Relaxed structures from a DFT study of interstitial C near the interface of nitrided SiO2 on the polar faces of 4H-SiC

They can include metastable forms and reference structures, such as a clean host or a free molecule. Learned potentials proposed many of the starting structures, and made any amorphous part.

A periodic cell (C167H6N26O124Si244, net moment 2 μB), relaxed in HSE06:
567
Lattice="10.6704 11.089 0 -11.524 11.089 0 -0.4669 -0.38 26.8402" pbc="T T T"
C -3.53 11.787 0.557
C 7.57 11.781 0.56
C -4.747 6.504 0.743
C 3.293 7.287 0.708
C 0.21 7.938 0.693
C -9.486 13.145 0.73
C 1.61 13.142 0.725
C 2.869 18.372 0.683
C -0.218 19.028 0.683
C -0.959 2.931 0.82
C -1.391 14.024 0.814
C -5.185 17.601 0.766
C 1.222 5.052 0.885
N -2.717 8.781 0.905
N 8.379 8.78 0.912
N -5.682 9.563 0.874
N 5.413 9.558 0.894
N -0.548 10.965 0.917
N -6.509 12.47 0.933
N 4.59 12.454 0.944
C 0.793 16.138 0.866
N -0.973 22.052 0.919
N -1.84 5.814 1.025
N -8.64 10.245 0.95
N 2.456 10.242 0.963
N -4.425 14.694 0.994
N 6.681 14.685 0.989
N -7.325 15.37 0.999
N 3.782 15.357 0.975
N -2.28 16.905 1.015
Si -6.055 7.843 1.269
Si 5.031 7.848 1.307
Si 1.996 8.544 1.348
Si -1.046 9.282 1.312
Si -3.987 10.004 1.267
Si 7.11 10 1.278
Si -1.789 12.219 1.324
Si 9.31 12.215 1.328
Si 1.572 19.632 1.329
Si -1.472 20.37 1.312
Si 0.773 3.325 1.445
Si 2.951 5.512 1.446
Si -3.042 7.068 1.411
Si 4.146 10.749 1.384
Si -6.949 10.761 1.361
Si -9.939 11.407 1.374
Si 1.156 11.407 1.375
Si -4.837 12.989 1.367
Si 6.264 12.981 1.368
Si -7.757 13.675 1.382
Si 3.343 13.666 1.373
Si 0.343 14.415 1.436
Si -2.746 15.22 1.449
Si 5.427 15.855 1.442
Si 2.533 16.59 1.413
Si -3.476 18.159 1.42
Si -2.313 4.127 1.45
Si -0.154 6.242 1.482
Si -5.677 15.863 1.457
Si -0.591 17.328 1.461
C -6.081 7.756 3.173
C 4.997 7.767 3.217
C 1.995 8.492 3.243
C -0.967 9.234 3.221
C -3.963 10.026 3.193
C 7.135 10.023 3.203
C -6.945 10.741 3.235
C -1.837 12.219 3.226
C 9.263 12.215 3.23
C 1.577 19.573 3.225
C -1.392 20.321 3.224
C 0.752 3.326 3.31
C -2.259 4.08 3.314
C 2.887 5.559 3.312
C -0.113 6.281 3.331
C -3.107 7.048 3.283
C 4.147 10.725 3.266
C -9.94 11.46 3.263
C 1.155 11.463 3.262
C -4.809 12.941 3.257
C 6.291 12.937 3.255
C -7.806 13.675 3.276
C 3.295 13.668 3.265
C 0.323 14.417 3.301
C -2.69 15.172 3.315
C -5.664 15.913 3.32
C 5.439 15.907 3.306
C 2.472 16.631 3.272
C -0.555 17.365 3.303
C -3.542 18.141 3.294
Si -7.346 9.005 3.808
Si 0.305 1.598 3.9
Si 2.459 3.824 3.927
Si -0.544 4.555 3.933
Si -3.533 5.322 3.927
Si 4.587 6.058 3.921
Si 1.596 6.782 3.92
Si -1.4 7.533 3.911
Si -4.384 8.291 3.855
Si 6.702 8.293 3.875
Si 3.712 8.999 3.877
Si 0.725 9.734 3.883
Si -2.255 10.483 3.854
Si 8.843 10.481 3.862
Si -5.244 11.225 3.886
Si 5.854 11.223 3.891
Si 2.865 11.95 3.899
Si -8.231 11.951 3.899
Si -0.124 12.69 3.894
Si -3.114 13.438 3.901
Si 7.986 13.435 3.902
Si -6.094 14.174 3.912
Si 5.007 14.17 3.904
Si 2.035 14.903 3.909
Si -0.973 15.646 3.93
Si -3.964 16.414 3.936
Si 4.165 17.144 3.895
Si 1.165 17.835 3.854
Si -1.83 18.621 3.912
Si 0.301 20.821 3.877
C -7.312 9.004 5.677
C 1.161 17.809 5.712
C 0.304 1.598 5.791
C 2.45 3.83 5.809
C -0.545 4.566 5.809
C -3.533 5.32 5.806
C 4.583 6.059 5.805
C 1.593 6.787 5.807
C -1.398 7.535 5.795
C -4.377 8.276 5.76
C 6.697 8.28 5.782
C 3.712 8.997 5.782
C 0.728 9.734 5.779
C -2.26 10.479 5.759
C 8.843 10.474 5.767
C -5.252 11.223 5.792
C 5.85 11.223 5.788
C -8.231 11.956 5.795
C 2.865 11.951 5.79
C -0.127 12.695 5.784
C -3.112 13.438 5.792
C 7.989 13.435 5.793
C -6.091 14.179 5.799
C 5.01 14.175 5.791
C 2.028 14.899 5.789
C -0.973 15.661 5.813
C -3.965 16.412 5.814
C 4.162 17.144 5.786
C -1.833 18.623 5.801
C 0.323 20.802 5.791
Si 1.663 19.531 6.188
Si 0.737 3.334 6.416
Si -2.26 4.08 6.41
Si 2.879 5.56 6.423
Si -0.121 6.302 6.413
Si -3.101 7.044 6.416
Si -6.069 7.775 6.396
Si 4.995 7.78 6.426
Si 2.009 8.511 6.427
Si -0.978 9.257 6.412
Si -3.968 9.995 6.407
Si 7.127 9.997 6.414
Si -6.965 10.713 6.411
Si 4.141 10.721 6.416
Si -9.933 11.454 6.416
Si 1.154 11.457 6.4
Si -1.834 12.197 6.396
Si 9.265 12.195 6.404
Si -4.817 12.944 6.421
Si 6.283 12.943 6.42
Si -7.795 13.685 6.42
Si 3.307 13.672 6.409
Si 0.312 14.423 6.41
Si -2.689 15.172 6.41
Si -5.67 15.909 6.429
Si 5.433 15.904 6.42
Si 2.459 16.62 6.396
Si -0.543 17.402 6.41
Si -3.544 18.137 6.428
Si -1.403 20.336 6.43
C -8.698 8.167 7.921
C -1.422 1.116 8.284
C 0.724 3.374 8.296
C -2.267 4.092 8.282
C -5.235 4.807 8.309
C 2.88 5.565 8.301
C -0.124 6.32 8.288
C -3.076 7.038 8.308
C -5.994 7.748 8.295
C 4.988 7.775 8.316
C 2.002 8.514 8.324
C -0.981 9.267 8.305
C -3.979 9.995 8.302
C 7.085 10.007 8.306
C -6.994 10.711 8.326
C 4.127 10.718 8.312
C -9.978 11.546 8.294
C 1.15 11.457 8.279
C -1.839 12.197 8.274
C -4.822 12.95 8.31
C 6.275 12.948 8.309
C -7.794 13.699 8.3
C 3.314 13.656 8.286
C 0.308 14.435 8.292
C -2.699 15.18 8.282
C -5.677 15.91 8.317
C 2.484 16.551 8.281
C -0.553 17.43 8.302
C -3.552 18.137 8.322
C -1.507 20.382 8.323
C -9.476 8.861 8.809
Si 2.014 2.14 8.897
Si -1.009 2.847 8.871
Si -3.959 3.586 8.935
Si 1.163 5.115 8.894
Si -1.809 5.804 8.933
Si -4.762 6.525 8.94
Si -7.634 7.12 8.916
Si -2.685 8.774 8.937
Si -0.549 10.989 8.932
Si -3.541 11.718 8.934
Si 7.548 11.722 8.94
Si 4.57 12.437 8.939
Si -6.528 12.456 8.945
Si 1.606 13.168 8.884
Si -1.432 13.93 8.865
Si -4.396 14.682 8.94
Si 3.741 15.358 8.944
Si 0.746 16.198 8.898
Si -2.262 16.892 8.938
Si -0.14 -0.086 8.956
Si 6.265 6.544 8.95
Si 3.284 7.282 8.96
Si 0.288 8.03 8.951
Si 8.345 8.792 8.951
Si -5.686 9.485 8.954
Si 5.397 9.495 8.951
Si 2.42 10.238 8.954
Si -7.379 15.421 8.955
Si -8.71 10.447 9.104
Si -0.361 19.135 9.101
C -1.017 2.842 10.72
C 1.613 13.163 10.745
C -1.444 13.929 10.712
C -3.961 3.6 10.829
C 1.16 5.122 10.756
C -1.825 5.806 10.834
C -4.818 6.545 10.835
C -7.82 7.274 10.816
C -2.689 8.785 10.83
C 8.384 8.791 10.847
C -0.543 10.999 10.836
C -3.541 11.727 10.83
C 7.553 11.728 10.837
C -6.533 12.467 10.843
C 4.56 12.455 10.833
C -9.489 13.183 10.76
C -4.391 14.69 10.833
C 0.728 16.211 10.758
C -2.267 16.888 10.841
C -5.258 17.638 10.845
C 3.272 7.277 10.865
C 0.272 8.026 10.858
C -5.696 9.493 10.854
C 5.397 9.489 10.851
C 2.413 10.236 10.864
C -11.639 10.998 10.867
C -7.381 15.426 10.863
C 3.72 15.415 10.852
C -8.671 10.316 10.977
C -0.24 19.096 10.974
Si 0.299 14.432 11.141
Si 0.722 3.354 11.155
Si -1.399 1.154 11.448
Si -2.236 4.072 11.439
Si -3.108 7.053 11.434
Si -9.139 8.517 11.44
Si -1.821 12.238 11.433
Si -4.826 12.969 11.445
Si 6.264 12.968 11.441
Si -2.667 15.153 11.44
Si -3.546 18.143 11.443
Si -5.234 4.825 11.476
Si 2.839 5.549 11.495
Si -0.126 6.288 11.491
Si -6.117 7.756 11.483
Si 4.976 7.756 11.497
Si 1.976 8.502 11.485
Si -0.986 9.289 11.471
Si -3.985 10.005 11.453
Si 7.097 10.01 11.465
Si 4.127 10.731 11.463
Si -6.947 10.753 11.509
Si 1.154 11.491 11.498
Si -7.826 13.701 11.471
Si 3.272 13.691 11.46
Si -5.664 15.916 11.483
Si 2.413 16.636 11.48
Si -0.577 17.351 11.538
Si -1.453 20.39 11.531
Si -9.954 11.529 11.563
C 0.721 3.339 12.878
C 0.297 14.425 12.865
C -1.384 1.186 13.348
C -3.105 7.068 13.296
C -3.993 10.017 13.339
C -1.803 12.266 13.33
C -4.844 12.979 13.315
C 6.244 12.984 13.309
C -3.532 18.155 13.307
C -2.203 4.062 13.356
C -5.199 4.839 13.39
C 2.817 5.511 13.431
C -0.136 6.264 13.442
C -6.138 7.725 13.402
C 4.959 7.727 13.417
C -9.138 8.489 13.353
C 1.959 8.492 13.368
C -0.992 9.321 13.378
C 7.093 10.022 13.351
C -6.955 10.723 13.386
C 4.124 10.72 13.351
C -7.843 13.711 13.381
C 3.251 13.707 13.365
C -2.627 15.142 13.357
C -5.623 15.927 13.397
C 2.391 16.598 13.418
C -1.436 20.423 13.427
C -9.95 11.529 13.535
C 1.155 11.512 13.482
C -0.57 17.331 13.473
Si 0.341 1.86 13.917
Si -2.706 2.373 13.927
Si 2.2 3.748 13.89
Si -0.384 4.399 13.9
Si -3.441 5.343 13.92
Si -7.425 8.984 13.922
Si 3.673 8.99 13.926
Si -2.299 10.561 13.939
Si 5.812 11.263 13.948
Si -0.075 12.933 13.885
Si -3.121 13.452 13.925
Si 1.775 14.83 13.876
Si -0.808 15.467 13.91
Si -3.863 16.426 13.926
Si -6.554 5.968 14.048
Si -1.428 7.594 13.953
Si -4.408 8.271 13.959
Si 6.689 8.272 13.973
Si 8.782 10.574 13.969
Si -5.266 11.258 13.961
Si -8.194 11.99 14.027
Si 2.894 11.986 13.999
Si -6.106 14.224 13.995
Si 4.982 14.226 13.986
Si -1.857 18.679 13.972
Si 4.545 5.968 14.057
Si 1.558 6.743 14.082
Si -10.386 9.749 14.076
Si 0.709 9.752 14.06
Si 1.133 17.827 14.079
C 0.72 3.326 15.192
C 0.304 14.382 15.179
H -4.401 8.265 15.439
O -3.144 5.47 15.531
H 6.702 8.265 15.453
O -7.615 8.929 15.545
O 3.474 8.951 15.547
O -3.564 16.547 15.538
O -2.734 2.216 15.566
O -2.544 10.747 15.574
O 8.52 10.765 15.598
O -7.877 12.076 15.648
O 3.191 12.071 15.623
O -3.127 13.287 15.564
O 4.543 5.679 15.697
N -1.6 7.793 15.664
N -5.214 11.515 15.7
N 5.849 11.52 15.688
N 4.925 14.206 15.747
O 4.114 16.774 15.689
N -2.024 18.869 15.683
N 0.725 9.441 15.805
N -6.145 14.205 15.755
N 0.313 20.509 15.818
N 1.623 6.811 15.86
N 1.204 17.88 15.86
Si -3.592 11.854 16.194
Si 7.465 11.873 16.196
H 0.706 3.304 16.279
Si -8.966 8.43 16.288
Si 2.118 8.454 16.283
Si -6.457 12.569 16.3
Si 4.604 12.571 16.287
H 0.293 14.347 16.266
Si -2.115 6.338 16.425
Si -2.532 17.408 16.436
O -0.745 5.464 16.696
Si -0.626 8.792 16.69
Si -6.512 15.593 16.736
Si 4.575 15.597 16.73
O -1.161 16.532 16.698
Si -1.04 19.862 16.702
Si 0.602 6.275 17.174
Si 0.185 17.344 17.176
O -4.978 5.184 17.701
O -2.882 6.786 17.744
O 0.022 7.701 17.715
O -5.402 16.275 17.712
O -0.394 18.769 17.724
O -8.508 8.427 17.815
O 2.569 8.463 17.811
O -1.319 9.712 17.824
O -3.591 11.96 17.772
O 7.455 11.993 17.773
O -7.597 15.026 17.843
O 3.491 15.035 17.842
O -3.292 17.85 17.76
O -1.733 20.79 17.828
O -6.601 12.622 17.916
O 4.453 12.617 17.901
Si -4.222 6.35 18.519
Si -4.643 17.439 18.529
O 1.153 5.673 18.599
O 0.729 16.743 18.605
O -5.141 7.67 18.704
O 5.973 7.68 18.697
O 0.283 0.671 18.829
O -0.146 11.756 18.834
Si -7.519 13.682 18.758
Si 3.561 13.689 18.756
O -8.998 13.074 18.957
O 2.079 13.096 18.976
Si -1.08 10.482 19.219
Si 10.017 10.488 19.215
Si -8.633 8.855 19.349
O -5.062 10.334 19.31
O 6.026 10.345 19.314
Si -3.896 11.466 19.269
Si 7.187 11.481 19.269
Si 2.462 8.871 19.352
O -9.035 10.419 19.369
O 2.075 10.439 19.395
Si -9.798 11.834 19.565
Si 1.291 11.845 19.58
Si -5.565 8.84 19.74
Si 5.535 8.845 19.735
O -2.521 10.834 19.785
O 8.572 10.85 19.76
O -3.651 5.799 19.919
O -4.084 16.894 19.935
Si 0.682 6.386 20.02
O -7.154 8.784 19.982
O 3.945 8.778 19.97
Si 0.255 17.464 20.02
O -0.953 6.208 20.116
O 1.428 7.847 20.079
O -4.111 12.808 20.136
O -1.381 17.294 20.122
O 1.001 18.926 20.081
O 6.982 12.815 20.15
O -6.905 13.887 20.23
O 4.197 13.882 20.22
O -0.371 9.829 20.561
O -0.808 20.927 20.565
Si -2.289 5.512 20.745
Si -2.717 16.593 20.748
O -2.596 14.965 20.846
O -2.174 3.885 20.865
O -4.887 8.463 21.149
O 6.212 8.469 21.143
O -10.095 11.968 21.164
O 0.981 11.975 21.177
Si -3.185 2.706 21.345
Si -3.602 13.786 21.332
O 1.191 5.677 21.391
O 0.765 16.752 21.389
Si -6.39 13.698 21.745
Si 4.698 13.699 21.741
Si -10.885 10.7 21.828
Si 0.21 10.69 21.832
O -4.97 14.465 21.893
O 6.114 14.473 21.898
O -2.525 6.129 22.209
O -3.487 10.415 22.164
O 7.63 10.411 22.157
O -6.078 12.161 22.168
O 5.014 12.165 22.174
O -2.953 17.189 22.221
O -2.463 1.836 22.507
Si -4.485 9.205 22.507
Si 6.623 9.207 22.5
O -2.872 12.918 22.492
O 3.554 14.203 22.746
O -0.563 0.082 22.773
O -9.837 9.933 22.798
O 1.269 9.929 22.795
O -0.997 11.136 22.781
O -7.52 14.204 22.765
Si 1.296 5.777 22.995
Si -2.552 11.415 23.004
Si 8.548 11.422 23.005
Si 0.869 16.868 22.992
O -5.766 9.814 23.27
O 5.348 9.82 23.268
O 7.351 8.145 23.427
O -3.752 8.152 23.44
O 1.92 18.005 23.444
O 1.846 4.363 23.515
Si -3.359 6.602 23.486
O 2.34 6.913 23.462
Si -6.232 11.328 23.547
O 1.412 15.459 23.53
Si -3.79 17.682 23.488
Si 4.87 11.328 23.55
O -4.692 5.702 23.669
O -5.126 16.79 23.685
O -0.515 17.204 23.744
O -0.088 6.102 23.751
O -7.792 11.309 23.878
O 3.311 11.298 23.888
Si 3.191 3.663 24.035
Si 2.759 14.749 24.029
Si -9.057 10.364 24.157
Si 2.04 10.361 24.16
O -2.904 11.103 24.57
O 8.196 11.099 24.568
O -6.508 7.309 24.688
O 4.584 7.319 24.688
O 4.193 4.688 24.781
Si -5.797 5.856 24.825
Si 5.291 5.867 24.838
O -2.45 6.526 24.799
Si -8.103 7.522 24.783
Si 2.989 7.522 24.8
O -5.378 11.957 24.791
O 5.723 11.958 24.795
O 3.775 15.767 24.767
O -2.881 17.617 24.801
O -8.529 9.054 24.915
O 2.554 9.052 24.928
Si -0.967 6.041 25.107
O -10.001 11.228 25.134
O 1.089 11.228 25.127
O -8.876 13.635 25.073
O 2.219 13.63 25.066
Si -1.395 17.134 25.099
O -0.042 2.163 25.232
O -0.473 13.253 25.229
O -2.811 2.355 25.37
O -3.244 13.451 25.364
O -1.114 4.464 25.488
Si 7.185 11.947 25.525
Si -3.916 11.953 25.522
O -1.541 15.556 25.477
Si 1.436 1.657 25.693
Si 1.005 12.744 25.688
Si -1.353 2.906 25.844
Si -1.784 13.999 25.838
O 2.547 6.715 26.144
O -0.295 7.133 26.14
O 2.109 17.803 26.121
O -0.726 18.228 26.13
O -4.974 5.852 26.207
O -5.42 16.963 26.226
H 0.795 4.676 26.636
H 0.36 15.755 26.616
